{"formula": "Ta solute atom at the Σ3 (111) symmetric tilt grain boundary about [1-10] in fcc Ir", "case": "1 solute atom per 0.77 nm²", "xc": "r2SCAN meta-GGA", "remark": "not checked against measurements", "E_seg^FS (substitutional site in bulk Ir → most stable site on either fracture surface, negative = bound) [eV]": -0.44}
{"formula": "Ag at the coincidence interface of Ir(111) with β-Si3N4(0001)", "case": "one solute atom per 1.60 nm², matched at 25:3 surface cells, rotated by 30°, Si3N4 strained by 3.2% and 3.2%", "xc": "r2SCAN meta-GGA", "remark": "not checked against measurements; an idealized interface, with no sites tried inside the Si3N4; the fracture surfaces are metastable; includes a transfer of charge that parted faces wouldn't have", "ΔE_seg (free surface) for a solute moving from a bulk Ir substitutional site onto the Si3N4 fracture surface, negative if bound [eV]": -0.93}